An O atom (bonded to 1 In and 2 Zn; 2.26 Å from the defect) at an O vacancy holding two H (charge +2; as one H on metal and a hydroxyl; the missing O was bonded to 4 In; nearest metals In at 1.9 Å, In at 2.2 Å, In at 2.3 Å, In at 2.3 Å and Zn at 3.5 Å) in amorphous In-Zn oxide (In:Zn = 1:1) was studied in r2SCAN meta-GGA (remark: not checked against measurements; a learned potential made the glass; without the cell's charged background, about 0.2 eV higher per unit of positive charge; with the core hole its sign may differ), where its O 1s BE shift (initial state only) vs. mean O BE of the defect-free film equals -0.21 eV and its O 1s binding energy shift without final-state effects, relative to the same atom in the absence of the defect equals -0.06 eV.
Within RPBE//rev-vdW-DF2, an adlayer of EtCp on Si-terminated IrSi(011) (axes b < a < c) (1.57 nm² cell) (remark: not checked against measurements) is found to have an E_form per adsorbate (mean, 5.1 nm⁻², reference states CH4(g), H2(g)) of 8.78 eV.
Within HSE06 hybrid DFT, interstitial O in non-crystalline In-Zn oxide of metal ratio In:Zn = 1:3 (at a site where it rests at charge 0 as a peroxide ion, with O bonded to Zn at 1.94 Å, In at 2.17 Å, and O bonded to Zn at 1.98 Å, In at 2.24 Å, In at 2.63 Å) (remark: a learned potential made the glass; not checked against measurements, and a related check on crystals missed; one site in one model; includes a lasting rearrangement of the glass) is found to have a (0/2-) CTL above the VBM of 1.52 eV.
the first transition state in the aqueous cleavage of the Si-O bond of Si(OH)F2-OSiH3 (a cluster model of SiO2) by HO2⁻ (keeping its O-O bond) (3 further explicit waters, etchant at 1 mol/L, associative path; at this point: Si-O forms) was studied in B3LYP-D4/C-PCM, where its internuclear distance of the scissile Si–O bond to the leaving group equals 1.606 Å, its magnitude of the imaginary frequency ν‡ equals 87 cm^-1, its r(Si–O, forming) equals 2.586 Å and its entering group–reaction centre–leaving group angle equals 78 deg.
Within HISS, a defect pair of Sc incorporated on the Ga sublattice and a N monovacancy in hexagonal gallium nitride (net spin 0 μB at charge +3 and 1 μB at charge +2, in a metastable form at charge +2) (remark: the pair isn't bound at some charges; such values missed their lab check) is found to have a vertical emission energy for radiative electron capture at charge state +3 of 2.07 eV and a vertical excitation energy from the VBM to the defect level, initial charge state +3 of 1.99 eV.
Ta incorporated on the Zr sublattice in HZO (P-1) (an ordered alloy) was studied in r2SCAN meta-GGA, where its Q_Bader(Ta), q = +1 equals 3.04 e, its Q_Bader(Ta), q = 0 equals 2.67 e and its Q_Bader(Ta), q = -1 equals 2.31 e.
Within rev-vdW-DF2//r²SCAN+rVV10, the reaction Zr* + 4 F* + 2 Si(CH3)3(OCH3)(g) → Zr vacancy + ZrF2(OCH3)2(g) + 2 SiF(CH3)3(g) at a top Zr atom (originally bonded to 6 F) on β-ZrF4 (100) surface (1.54 nm² cell) (remark: r2SCAN+rVV10 missed its lab check on which materials etch) is found to have an overall reaction energy per atom removed of 2.33 eV.
tetragonal (P42/nmc) HfO2 with La on 6.25% of the cation sites, Ce on 3.12% of the cation sites and compensating vacancies on 1.56% of the O sites (stress-free, one quasi-random Hf29La2CeO63 cell) was studied in DFT (PBEsol) (remark: not checked against measurements; the tetragonal cell is distorted, and is tetragonal only on average), where its one third of the trace of the optical dielectric tensor equals 5.25.
Within harmonic transition-state theory on RPBE//rev-vdW-DF2, the dissociation of adsorbed MoO(CH3)Cl2 into adsorbed Mo(CH3)Cl2 and O on Mo(110) (remark: an earlier saddle may be higher; further bonds break past the saddle) is found to have a log10 of the backward rate constant in site⁻¹ s⁻¹ at 300 °C and unit coverages of 9.6.
Within HSE06 hybrid DFT, In incorporated on the C sublattice in 4H-silicon carbide (4H polytype, hexagonal (h) C site, charge -1) (remark: from a small supercell, whose images affect the defect strongly) is found to have a shortest In–Si distance around In (×3) of 2.24 Å, an In–Si stretching force constant for the 3 nearest Si neighbors of 17.9 eV/Å², a 4th shortest In–Si interatomic distance of 2.26 Å and a k_stretch(In–Si) for the 4th nearest Si of 16.3 eV/Å².
An O atom (bonded to 1 In and 2 Ga; 3.62 Å from the defect) at interstitial H (charge -1; as a hydroxyl; nearest metals In at 2.6 Å, In at 2.7 Å, Ga at 2.8 Å, In at 2.8 Å and In at 3.0 Å) in amorphous In-Ga oxide (In:Ga = 1:1) was studied in r2SCAN meta-GGA (remark: not checked against measurements; a learned potential made the glass; the structure isn't a minimum in HSE06; metals trap two of the electrons, and in HSE06 such forms are almost never as stable as charge +1; includes a lasting rearrangement of the glass; without the cell's charged background, about 0.2 eV higher per unit of positive charge; with the core hole its sign may differ), where its O 1s BE shift (initial state only) vs. mean O BE of the defect-free film equals -0.10 eV and its O 1s binding energy shift without final-state effects, relative to the same atom in the absence of the defect equals -0.11 eV.
Within r²SCAN on r²SCAN+rVV10 geometries, a surface Al atom (bonded to 5 O, and to N of the adsorbate; 0.9 Å below the adsorbate-free surface's top heavy atom) beside the adsorbed product of the step OH* + aniline → NHPh* + H2O on hydroxylated α-Al2O3 (0001) facet with bridge-bonded OH at a surface concentration of 15.3/nm² (coverage 0.73 per nm²) (remark: the product may have lower forms) is found to have a ground-state Bader charge of Al of 2.50 e and an Al Bader charge (core-hole state, incl. hole charge) of 2.96 e.
polar orthorhombic (Pca21) ZrO2 with S on 6.25% of the anion sites (stress-free, Zr32O60S4 cell) was studied in r2SCAN meta-GGA (remark: not checked against measurements), where its lattice parameter a equals 5.338 Å, its b-axis lattice parameter equals 5.155 Å and its unit-cell parameter c equals 5.120 Å.
Within transition-state theory on rev-vdW-DF2//r²SCAN+rVV10 (no better than guessing on published processes), the initial uptake of trichloro(cyclopentadienyl)hafnium after the inhibitor (dimethylamino)trimethylsilane (100 Pa; a layer with a one-molecule gap in each cell wherever it stays) on Cu(111) (clean) vs. a-HfO2 (6.7 OH nm⁻²) (precursor at 10 Pa) (remark: this method missed its lab check on sticking probabilities; first steps on ideal surfaces, not a film's selectivity; one patch of a glass that a learned potential made; the limits are for a further step that takes 1 s or no time; this approach missed its lab check on selectivity; uptake on HfO2 is rough) is found to have a lower limit of the common logarithm of the Cu(111)-to-HfO2 uptake-rate ratio at 150 °C of -2.8, a lower limit of the common logarithm of the Cu(111)-to-HfO2 uptake-rate ratio at 250 °C of -4.5, an orders of magnitude by which uptake on Cu(111) is faster than on HfO2 at 150 °C, upper limit of 6.8 and an orders of magnitude by which uptake on Cu(111) is faster than on HfO2 at 250 °C, upper limit of 6.0.
Within ωB97X-D3(BJ), gaseous SnOBr (name: bromooxotin) is found to have a harmonic vibrational wavenumber (mode 1 of 3, in increasing order) of 114 cm^-1, a harmonic vibrational wavenumber (mode 2 of 3, in increasing order) of 261 cm^-1 and a harmonic vibrational wavenumber (mode 3 of 3, in increasing order) of 578 cm^-1.
Within a collision-limit estimate on ωB97M(2)//PBE0-D3(BJ), the gas-phase reaction Ge(dmae)2 → Ge(dmae) + dmae (dmae: 2-dimethylaminoethoxo) (remark: not checked against measurements) is found to have a common logarithm of an upper bound on the high-pressure-limit rate constant in s⁻¹ at 200 °C of -23.6, a common logarithm of an upper bound on the high-pressure-limit rate constant in s⁻¹ at 300 °C of -15.8 and a common logarithm of an upper bound on the high-pressure-limit rate constant in s⁻¹ at 400 °C of -10.2.